Computed values

[WC] tetragonal TaTiAl₂ (space group I4/mmm): density of states within about 0.2 eV of the Fermi energy = 0.641 states/eV per atom, ⟨vF⟩ = 3.844 10⁵ m/s
[rSCAN] TiCo (space group R-3m): density of states within about 0.2 eV of the Fermi energy = 0.934 states/eV per atom, ⟨vF⟩ = 3.995 10⁵ m/s